Q: What does RPBE give for Mg at the (11-23)[1-100] symmetric tilt grain boundary in hcp Ru (1.21 solute atoms per nm²) (remark: the same calculation in r2SCAN missed its lab check)?
A: The segregation energy from its most stable site in bulk Ru (negative if bound) (most stable site) is -1.23 eV.